Simulation summary

Calculations on HfNb2N3 (P-6m2) with PET-MAD-S 1.6 (machine-learned potential) yield an energy of formation of -1.54 eV per atom.